Calculated properties

Q: What does LAK with a full core hole on r²SCAN geometries give for an O atom (of a hydroxyl; neighbours Zn at 2.21 Å (which has 4 O), In at 2.26 Å (6 O), In at 2.43 Å (6 O); H at 0.973 Å; 0.97 Å from the defect) at interstitial H (charge +1; as a hydroxyl; nearest metals Zn at 2.6 Å, In at 2.6 Å, In at 2.7 Å, Ga at 3.3 Å and Ga at 3.6 Å) in low-density a-InGaZnO4 (ρ = 4.75 g/cm³) (remark: such values missed their lab check; a learned potential made the glass; includes a lasting rearrangement of the glass)?
A: The O K-edge XAS onset shift vs. the same atom in the defect-free structure is 2.58 eV and the centre-of-gravity shift of the O K-edge absorption spectrum with respect to the same atom in the defect-free cell is 0.63 eV.